Task: estimate the DFT-r2SCAN result for the neutral O vacancy in calcium titanium oxide (Ca<sub>6</sub>TiO<sub>8</sub>) [Fm-3m] (O-rich chemical potentials).
Answer: formation energy 6.84 eV

Q: What does DFT-r2SCAN give for intermetallic Mg<sub>3</sub>HfCu<sub>8</sub> (01-13) [P3m1]?
A: The surface energy per unit area is 1.55 J/m2.

Q: What does DFT-r2SCAN give for the (01-15) surface of Zr2ZnAl3 [R-3m]?
A: The surface energy per unit area is 1.93 J/m2.

Task: estimate the DFT-r2SCAN result for the (10-11) surface of Zr2TaFe8Al [R3m] (remark: on the Fe3Al side of (10−11), with the saddle 0.34 eV below the gas).
Answer: dissociative adsorption barrier of gas-phase NH<sub>3</sub> (r2SCAN) 0.00 eV

Task: estimate the DFT-r2SCAN result for a Br interstitial in Gd<sub>3</sub>Ga<sub>5</sub>O<sub>12</sub> garnet (remark: with the framework broken).
Answer: Br–host binding energy for a single guest atom -6.21 eV

Task: estimate the DFT-r2SCAN result for vanadium germanide (V<sub>7</sub>Ge) [Pm-3].
Answer: atomic volume 13.3 Å³ per atom

Q: What does r²SCAN+U give for ZnNi<sub>15</sub>Si<sub>8</sub>O<sub>32</sub> [C2/m]?
A: The compression modulus is 224 GPa.

Task: estimate the DFT-HSE06 result for TlGaTe2 [I4/mcm].
Answer: theoretical min. direct gap 1.01 eV and theoretical E<sub>g</sub>^SOC 0.81 eV
When it is measured, the band gap is 1.2 eV (indirect).

Task: estimate the DFT-r2SCAN result for GaAl2P3 [Cc].
Answer: atomic volume 20.5 Å³ per atom

Q: What does r²SCAN, against HSE06's band edges give for an Ag interstitial in indium molybdenum oxide (In<sub>6</sub>MoO<sub>12</sub>) [R-3]?
A: The donor ionization energy ΔE<sub>D</sub> from the conduction band edge is 0.35 eV and the depth of the defect's deepest level from the nearer band edge is 1.52 eV.

Task: estimate the DFT-HSE06 result for Hg<sub>2</sub>SnSiP<sub>4</sub> [I-4].
Answer: theoretical min. direct gap 1.17 eV

Q: What does r²SCAN+rVV10 give for CdZnGe<sub>2</sub>P<sub>4</sub> [I-4]?
A: The volumetric mass density is 4.43 g/cm3, the decomposition energy (negative if stable) is 12 meV atom⁻¹ and the cohesive energy is 3.37 eV atom⁻¹.

Task: estimate the DFT-HSE06 result for magnesium hafnium oxide (MgHfO<sub>3</sub>) [I4/mcm].
Answer: magnetization M 0.00 μB per atom

Task: estimate the DFT-r2SCAN result for kagome FeSn (0001) [P6/mmm].
Answer: r²SCAN adsorption energy of O -0.602 eV

Task: estimate the r²SCAN+rVV10 result for silver bismuth selenide (Ag<sub>3</sub>BiSe<sub>4</sub>) [P2/c].
Answer: heat of formation -0.12 eV atom⁻¹

Task: estimate the DFT-r2SCAN result for the (30-31) surface of CaPd5 [P6/mmm].
Answer: work function φ 4.29 eV

Task: estimate the DFT-r2SCAN result for the (001) surface of Bi5S7 [C2/m] (remark: on the first side of (001), next to Bi and S).
Answer: dissociative adsorption barrier of gas-phase H<sub>2</sub> (r2SCAN) 1.093 eV, r2SCAN energy of H<sub>2</sub> fragments coadsorbed on neighboring sites 0.93 eV and r2SCAN transition-state energy for H<sub>2</sub> dissociation 1.09 eV

Q: What does r²SCAN+rVV10 give for intermetallic Zr<sub>3</sub>Pd<sub>4</sub> (41-50) [R-3]?
A: The surface energy per unit area is 1.99 J/m2.

Q: What does DFT-r2SCAN give for stannite-type Cu<sub>2</sub>ZnSiTe<sub>4</sub>?
A: The volumetric mass density is 5.71 g/cm3, the decomposition energy (negative if stable) is 12 meV atom⁻¹ and the cohesive energy is 3.10 eV atom⁻¹.
When it is measured, the density is 5.77 g/cm³ (stannite, 300 K, X-ray).

Q: What does DFT-r2SCAN give for FeB4 [Pnnm]?
A: The elongation of the equilibrium morphology is 1.26, the ECS flatness is 1.1, the largest {hkl} Wulff area fraction is 38 %, the ⟨γ⟩_Wulff is 2.152 J/m2, the E<sub>f</sub> of a 5 nm nanoparticle is 0.031 eV atom⁻¹ and the Wulff shape sphericity Ψ is 0.93.

Task: estimate the DFT-r2SCAN result for intermetallic Fe<sub>5</sub>Ni<sub>4</sub> [I4/mmm].
Answer: modulus of elasticity in shear 63 GPa and E 171 GPa

Task: estimate the DFT-r2SCAN result for Y2Pd5Ga5 [Pmmm].
Answer: heat of formation -0.80 eV atom⁻¹

Task: estimate the an optimally tuned hybrid with spin-orbit coupling result for scandium molybdenum oxide (ScMoO<sub>4</sub>) [C2/m].
Answer: theoretical band gap 1.94 eV

Q: What does DFT-HSE06 give for Ba4Ta2O9 [P-6]?
A: The theoretical band gap is 5.19 eV.

Task: estimate the DFT-HSE06 result for GaAl<sub>7</sub>Si<sub>16</sub>O<sub>40</sub>(O<sub>2</sub>)<sub>4</sub> [P1].
Answer: theoretical band gap 5.58 eV

Task: estimate the DFT-r2SCAN result for the (105) surface of TiZn8Si7Sb16 [I-4] (remark: may be polar).
Answer: surface energy per unit area 0.66 J/m2

Q: What does r²SCAN+rVV10 give for Cd<sub>12</sub>Zn<sub>3</sub>SiSe<sub>16</sub> [I-43m]?
A: The heat of formation is -0.66 eV atom⁻¹.

Q: What does HSEsol give for NiV<sub>15</sub>Si<sub>8</sub>O<sub>56</sub> [R3]?
A: The atomic volume is 13.3 Å³ per atom.

Q: What does DFT-PBEsol give for Pd [Fm-3m]?
A: The modulus of elasticity in shear is 51 GPa and the E is 141 GPa.
When it is measured, the shear modulus is 43 GPa (polycrystal, coarse-grained, fully dense) and the Young's modulus is 124 GPa (in tension).

Task: estimate the r²SCAN+rVV10 result for barium yttrium oxide (Ba<sub>3</sub>Y<sub>4</sub>O<sub>9</sub>) [R32].
Answer: heat of formation -3.52 eV atom⁻¹

Task: estimate the DFT-r2SCAN result for yttrium manganese silicide (YMnSi) [P4/nmm].
Answer: minimum anti-site pair energy 2.83 eV

Q: What does PET-MAD, in a cluster expansion on structures that the potential relaxed and DFT didn't give for CuGa<sub>3</sub>As<sub>2</sub>Te<sub>2</sub> [P-4m2] (pair: Cu Ga) (remark: or higher)?
A: The complete disordering temperature (MLIP-based cluster expansion) is 4000 K.